DFT results

Crystal & Space group & System & Method & Remark & Result \\
\hline
Sr2LaSbO6 & P2_1/c & temperature: 1600 & PET-MAD, by classical dynamics & - & mean CLTE, 300 K to 1600 K (MD, universal potential) 10.7 ×10⁻⁶ K⁻¹ \\
SrLuCuS3 & Cmcm & - & DFT-r2SCAN & no self-trapped carrier was found & stabilisation energy of the self-trapped hole relative to the delocalised hole 0.00 eV \\
ZnMoTeO6 & P21212 & - & DFT-HSE06 & - & computed direct band gap 4.25 eV \\
NdMg4Ga2 & Cmmm & - & DFT-r2SCAN & 4f moments left out & magnetization M 0.0 Bohr magnetons per atom \\
Mg2CdZnSe4 & I-42m & zinc-site tin (SnZn) & the study of a defect in HSE06 (with r²SCAN+rVV10's lattice and size correction) & - & donor ionisation energy EC − ED calculated with HSE06 1.02 eV; HSE06 trap depth of the deepest defect level, relative to the nearest band edge 1.35 eV \\
CsGeTaS5 & P-1 & (011) surface & r²SCAN+rVV10 & - & surface energy per unit area 0.2 J m-2 \\
MgHf2N3 & Pnma & - & DFT-r2SCAN & - & formation energy per atom -1.8 eV atom⁻¹ \\
KAu & Pm-3m & - & DFT-r2SCAN & - & V/N 30 Å³ per atom \\
PrCoC2 & Cc & - & DFT-r2SCAN & 4f moments left out; the magnetic order is undecided & highest magnetic moment on any atom 0.23 Bohr magnetons; Js 0.00 T; modulus of the electron spin polarization P(EF) 0.00 %; ferromagnetic stabilization energy relative to the lowest competing magnetic order -1 meV per magnetic atom \\
Bi2IrO6 & P4_2/mnm & - & DFT-r2SCAN & - & flatness of the Wulff construction 1; surface area fraction of the dominant form on the equilibrium crystal shape 51 %; average surface energy of the equilibrium crystal shape 0.51 J m-2 \\
Hf2Mn3Ge & P6_3/mmc & (21-30) face & DFT-r2SCAN & - & surface energy per unit area 1.9 J m-2 \\
ordered AlSb0.125As0.875 & F-43m & (110) face & HSE06, as a correction to r²SCAN+rVV10 & - & HSE06 depth of the valence band maximum below the vacuum level 5.56 eV; E_vac − E_CBM (HSE06, most stable face) 3.92 eV \\